two-step thermal ALD of Ru on Ru(0001), with a Ru(C5H4Et)2 dose followed by an O$_{2}$ dose, doses: 10 Pa for 2 s then 100 Pa for 10 s, with 5 s purges; a mean-field microkinetic model on r2SCAN+rVV10//rev-vdW-DF2 (worse than guessing on published processes) (remark: this model missed its lab check; the model has no sink for the precursor's carbon, so any that stays limits growth); lowest deposition temperature within the ALD window, scanned from 50 to 400 °C 350 °C
thermal ALD of Ir on Ir(111) using Ir(Me-amd)(CO)$_{2}$ and H$_{2}$O, doses: 10 Pa for 2 s then 100 Pa for 10 s, with 5 s purges, Me-amd: N,N'-dimethylacetamidinate; a mean-field microkinetic model on r2SCAN+rVV10//rev-vdW-DF2 (worse than guessing on published processes) (remark: this model missed its lab check; the model has no sink for the precursor's carbon, so any that stays limits growth; near this end, growth that counts as self-limited may still rise with the dose); lowest deposition temperature within the ALD window, scanned from 50 to 400 °C 275 °C
Rh-on-Rh(211) thermal ALD (precursor: Rh(acac)(CO)$_{2}$, first co-reactant: O$_{2}$, second co-reactant: H$_{2}$), doses: 10 Pa for 2 s then 100 Pa for 10 s then 100 Pa for 10 s, with 5 s purges, acac: acetylacetonate; a mean-field microkinetic model on optB88-vdW//rev-vdW-DF2 (worse than guessing on published processes) (remark: this model missed its lab check; every site acts as a step edge in the model; the precursor already loosens a ligand as it lands; the model has no sink for the precursor's carbon, so any that stays limits growth; saturation is unsure, as dense layers rebuild the surface); lowest deposition temperature within the ALD window, scanned from 50 to 400 °C 75 °C